Computed values

one-shot HSE06 on r²SCAN+rVV10 orbitals and geometries predicts that a Pca2_1 HfO2 (011) slab in vacuum (8 cation layers) (polar axis along c, 4 H2O adsorbed on each surface per 37 Å² cell) (remark: not checked against measurements; some molecules are loosely bound and turn easily; sensitive to the arrangement of H; the k-mesh can miss a band edge) has an electron affinity E_vac − EC (bulk EC, surface with positive bound polarization charge) of 0.06 eV and an electron affinity from the bulk CBM at the negative polar surface of 1.38 eV.

r²SCAN+rVV10 predicts that a vacuum-separated Hf0.5Zr0.5O2 (100) slab containing 10 cation planes and constructed from the tetragonal structure (space group P42/nmc) (Miller indices referred to a 3.6 × 3.6 × 5.2 Å cell, alternating Hf and Zr planes, clean surface) (remark: not checked against measurements; it may have no barrier to the lower form; only metastable; the k-mesh can miss a band edge) has a depth of the bulk conduction band minimum below the mean vacuum level of the two faces of 2.29 eV.

one-shot HSE06 on r²SCAN+rVV10 orbitals and geometries predicts that a vacuum-separated ZrO2 (101) slab containing 6 cation planes and constructed from the tetragonal structure (space group P42/nmc) (3.6 x 3.6 x 5.2 Å reference cell for hkl, uncovered surfaces) (remark: not checked against measurements; the k-mesh can miss a band edge) has a depth of the bulk conduction band minimum below the mean vacuum level of the two faces of 2.50 eV.

one-shot HSE06 on r²SCAN+rVV10 orbitals and geometries predicts that a free-standing (100) film of 6 cation layers cut from θ (C2/m) Al2O3 (indexed on a 11.8 × 2.9 × 5.6 Å cell, 2×1 cell, with 2 NH3 taken up on each face per 33 Å² cell) (remark: not checked against measurements; some molecules are loosely bound and turn easily; sensitive to the arrangement of H; the k-mesh can miss a band edge) has a depth of the bulk conduction band minimum below the mean vacuum level of the two faces of -0.76 eV.

one-shot HSE06 on r²SCAN+rVV10 orbitals and geometries predicts that a substrate-free ultrathin film of anatase-type TiO2 (parent space group I41/amd, (112) orientation, 8 cation layers) (nothing adsorbed on either face) (remark: not checked against measurements; one-shot gaps come out too wide in this compound; the k-mesh can miss a band edge) has a depth of the bulk conduction band minimum below the mean vacuum level of the two faces of 4.80 eV.